The reaction HfCp(NMe2)3 → C11H22HfN3* + H* (by C-H scission; HfCp(NMe2)3 = (cyclopentadienyl)tris(dimethylamido)hafnium) at a full inhibitor layer of HCOOH (bound by HCOOH → CHO2* + ½ H2; 6.7 per nm²) on Cu(111) (clean surface) (1.48 nm² cell) was studied in rev-vdW-DF2//r2SCAN+rVV10 (remark: not checked against measurements; the inhibitors move aside, over an unknown barrier), where its adsorbed-product state energy with respect to the isolated reactants equals -0.83 eV.

The etch step (*Ge)2(*GeCl)GeCl + HF(g) → (*Ge)2GeClF + *GeHCl (HF breaking the Ge-Ge dimer bond) on Ge(100)-(2×1):Cl with one Cl per dimer atom (1.28 nm² cell) was studied in rev-vdW-DF2//r2SCAN+rVV10 (remark: r2SCAN+rVV10 missed its lab check on barriers), where its E_act (adsorbed reactants → TS) equals 1.34 eV, its barrier height relative to the separated reactants equals 1.12 eV, its reverse barrier equals 0.67 eV and its effective activation energy Ea,eff (greatest rise from any state to any later state) equals 1.34 eV.

Within r2SCAN+rVV10, one cobalt atom on an unsupported GaS monolayer with one sulfur vacancy on the upper side (at its deepest site) is found to have a z − z_mid, with z_mid the mid-plane of the sheet of 0.10 Å, a Co Bader charge of -0.33 e, a Hirshfeld magnetic moment of Co of 0.81 μB, a net spin moment of 1 μB and a shortest Co–Ga distance d_min of 2.27 Å.

YNi2Si2 (I4/mmm) was studied in HSE (remark: not checked against measurements), where its AFS (sum of spin-up and spin-down) equals 29.9 Å⁻², its average Fermi velocity equals 7.14 ×10⁵ m/s and its electronic density of states at the Fermi energy, N(EF) equals 0.471 states/(eV atom).

Within HSE06-D3(BJ)//r2SCAN+rVV10, the reaction N-H* + HfCl4 → N-HfCl3* + HCl at a full inhibitor layer of butyltrihydroxysilane (bound by Si(nBu)(OH)3 + NH2* → SiC4H11O3* + NH3; 3.4 per nm²), less one molecule per cell, on a-Si3N4 with 4.3 NH2/nm² and 4.3 NH/nm² (1.16 nm² cell) (remark: not checked against measurements; its edge-sharing tetrahedra may be unusually reactive; one patch of a glass that a learned potential made; the reference layer relaxed to a lower form; the slab has a lower form) is found to have an adsorbed-product state energy with respect to the isolated reactants of -0.10 eV.

the reaction IrCl(CO)* → IrCl* + CO* on Al/Ir-terminated IrAl(110) was studied in harmonic transition-state theory on r2SCAN+rVV10//rev-vdW-DF2 (remark: the same calculation in rev-vdW-DF2 missed its lab check on barriers), where its log10 of the forward rate coefficient in s⁻¹ at 200 °C equals 2.7, its log10 of the forward rate coefficient in s⁻¹ at 300 °C equals 4.4, its log10 of the forward rate coefficient in s⁻¹ at 400 °C equals 5.7 and its log10 of the reverse reaction rate per site in s⁻¹ at unit coverages and 300 °C equals 3.9.

Within HSE06 + one-dimensional multiphonon theory, iron on the aluminum site in α-aluminium oxide (net spin 2 μB at charge +1 and 3 μB at charge 0, in a metastable form at charge 0) (remark: a lower electronic state was found; such values missed their lab check badly, and real capture can be far faster) is found to have a hole capture cross section by direct multiphonon emission at room temperature for the defect in charge state 0 of 9.9e-18 cm², a hole capture cross section by direct multiphonon emission at 150 K for the defect in charge state 0 of 1.2e-17 cm², a hole capture cross section by direct multiphonon emission at 450 K for the defect in charge state 0 of 1.1e-17 cm², a direct multiphonon hole capture coefficient at room temperature for the defect in charge state 0 of 7.9e-11 cm³/s and an Ea of the hole-capture cross-section σp(T) around 300 K (initial charge state q = 0) of 0.00 eV.

the reaction Al(acac)(CH3)* → Al(acac)* + CH3* on Ni(111) (acac: acetylacetonate) was studied in RPBE//rev-vdW-DF2 (remark: the barrier may be too low, as DFT didn't follow the whole path), where its ETS − EIS, with the adsorbed reactant as initial state equals 0.95 eV.